{"formula": "RbNaZn2P2", "sg": "No. 164", "case": "gap: HSE06, wavelength: 589, thickness: 500", "xc": "an independent-particle absorption spectrum (r2SCAN, shifted to HSE06's gap)", "theoretical height of the onset of absorption above the band gap [eV]": 0.05, "refractive index at 589 nm": 3.13, "birefringence at 589 nm": 0.845}
{"formula": "thallium bismuth selenide (TlBiSe2)", "sg": "No. 166", "case": "gap: HSE06, wavelength: 589, thickness: 500", "xc": "an independent-particle absorption spectrum (r2SCAN+rVV10, shifted to HSE06's gap)", "theoretical height of the onset of absorption above the band gap [eV]": 0.49, "spread of the onset of absorption between polarisations [eV]": 0.09, "absorption coefficient at 589 nm [per μm]": 22.06, "limiting solar efficiency of a film 500 nm thick [%]": 11.4, "refractive index at 589 nm": 5.29, "birefringence at 589 nm": 0.291}
{"formula": "CuPt-ordered Ga2AsP", "case": "gap: HSE06, wavelength: 589, thickness: 500", "xc": "an independent-particle absorption spectrum (r2SCAN+rVV10, shifted to HSE06's gap)", "theoretical height of the onset of absorption above the band gap [eV]": 0.25, "refractive index at 589 nm": 3.52, "birefringence at 589 nm": 0.011}
{"formula": "rhombohedral cesium germanium trichloride", "sg": "No. 160", "case": "gap: G0W0, wavelength: 589, thickness: 500", "xc": "an independent-particle absorption spectrum (r2SCAN+rVV10, shifted to G0W0's gap)", "theoretical height of the onset of absorption above the band gap [eV]": 0.01, "refractive index at 589 nm": 1.99, "birefringence at 589 nm": 0.039}
{"formula": "ilmenite-type CuVO3", "sg": "No. 148", "case": "gap: HSE06, wavelength: 589, thickness: 500", "xc": "an independent-particle absorption spectrum (r2SCAN, shifted to HSE06's gap)", "theoretical height of the onset of absorption above the band gap [eV]": 0.03, "spread of the onset of absorption between polarisations [eV]": 0.06, "absorption coefficient at 589 nm [per μm]": 72.30, "limiting solar efficiency of a film 500 nm thick [%]": 31.1, "refractive index at 589 nm": 3.97, "birefringence at 589 nm": 0.321}
{"formula": "Cs2KAlAs2", "sg": "No. 72", "case": "gap: HSE06, wavelength: 589, thickness: 500", "xc": "an independent-particle absorption spectrum (r2SCAN+rVV10, shifted to HSE06's gap)", "theoretical height of the onset of absorption above the band gap [eV]": 0.41, "spread of the onset of absorption between polarisations [eV]": 0.15, "absorption coefficient at 589 nm [per μm]": 3.38, "limiting solar efficiency of a film 500 nm thick [%]": 17.7, "refractive index at 589 nm": 3.05, "birefringence at 589 nm": 0.103}
{"formula": "magnesiochromite (magnesium chromite)", "case": "gap: HSE06, wavelength: 589, thickness: 500", "xc": "an independent-particle absorption spectrum (r2SCAN+U, shifted to HSE06's gap)", "theoretical height of the onset of absorption above the band gap [eV]": 0.36, "spread of the onset of absorption between polarisations [eV]": 0.11, "absorption coefficient at 589 nm [per μm]": 0.00, "limiting solar efficiency of a film 500 nm thick [%]": 0.0, "refractive index at 589 nm": 2.02, "birefringence at 589 nm": 0.003, "observed": "refractive index 2 (picrochromite, cubic, at 589 nm)"}
{"formula": "Sr2TaVO6", "sg": "No. 12", "case": "gap: own, wavelength: 589, thickness: 500", "xc": "r2SCAN+U", "theoretical height of the onset of absorption above the band gap [eV]": 0.40, "theoretical Kane energy of the transition across the least direct gap [eV]": 0.00, "refractive index at 589 nm": 2.33, "birefringence at 589 nm": 0.258}
{"formula": "TlAgS", "sg": "No. 62", "case": "gap: HSE06, wavelength: 589, thickness: 500", "xc": "an independent-particle absorption spectrum (r2SCAN, shifted to HSE06's gap)", "theoretical height of the onset of absorption above the band gap [eV]": 0.24, "refractive index at 589 nm": 3.92, "birefringence at 589 nm": 0.183}
{"formula": "Ba2IrH5", "sg": "No. 9", "case": "gap: HSE06, wavelength: 589, thickness: 500", "xc": "an independent-particle absorption spectrum (r2SCAN, shifted to HSE06's gap)", "theoretical height of the onset of absorption above the band gap [eV]": 0.10, "spread of the onset of absorption between polarisations [eV]": 0.03, "absorption coefficient at 589 nm [per μm]": 13.59, "limiting solar efficiency of a film 500 nm thick [%]": 29.2, "refractive index at 589 nm": 2.08, "birefringence at 589 nm": 0.245}
{"formula": "K2AgAuCl6", "sg": "No. 12", "case": "gap: HSE06, wavelength: 589, thickness: 500", "xc": "an independent-particle absorption spectrum (r2SCAN+rVV10, shifted to HSE06's gap)", "theoretical height of the onset of absorption above the band gap [eV]": 0.10, "spread of the onset of absorption between polarisations [eV]": 0.57, "absorption coefficient at 589 nm [per μm]": 36.90, "limiting solar efficiency of a film 500 nm thick [%]": 28.9, "birefringence at 589 nm": 1.056}
{"formula": "Ba2LaInSe5", "sg": "No. 36", "case": "gap: HSE06, wavelength: 589, thickness: 500", "xc": "an independent-particle absorption spectrum (r2SCAN, shifted to HSE06's gap)", "theoretical height of the onset of absorption above the band gap [eV]": 0.13, "spread of the onset of absorption between polarisations [eV]": 0.11, "absorption coefficient at 589 nm [per μm]": 1.27, "limiting solar efficiency of a film 500 nm thick [%]": 19.8}
{"formula": "Al3RhO6", "sg": "No. 148", "case": "gap: HSE06, wavelength: 589, thickness: 500", "xc": "an independent-particle absorption spectrum (r2SCAN+rVV10, shifted to HSE06's gap)", "theoretical height of the onset of absorption above the band gap [eV]": 0.02, "spread of the onset of absorption between polarisations [eV]": 0.04, "absorption coefficient at 589 nm [per μm]": 0.00, "limiting solar efficiency of a film 500 nm thick [%]": 0.0, "refractive index at 589 nm": 2.03, "birefringence at 589 nm": 0.004}
{"formula": "IrVO4", "sg": "No. 4", "case": "gap: HSE06, wavelength: 589, thickness: 500", "xc": "an independent-particle absorption spectrum (r2SCAN+rVV10, shifted to HSE06's gap)", "theoretical height of the onset of absorption above the band gap [eV]": 0.07, "spread of the onset of absorption between polarisations [eV]": 0.06, "absorption coefficient at 589 nm [per μm]": 33.82, "limiting solar efficiency of a film 500 nm thick [%]": 31.4, "refractive index at 589 nm": 4.26, "birefringence at 589 nm": 0.786}
{"formula": "LiScSe2", "sg": "C2/m", "case": "gap: HSE06, wavelength: 589, thickness: 500", "xc": "an independent-particle absorption spectrum (r2SCAN+D4, shifted to HSE06's gap)", "theoretical height of the onset of absorption above the band gap [eV]": 0.87, "spread of the onset of absorption between polarisations [eV]": 1.13, "absorption coefficient at 589 nm [per μm]": 0.83, "limiting solar efficiency of a film 500 nm thick [%]": 19.8, "refractive index at 589 nm": 3.03, "birefringence at 589 nm": 0.271}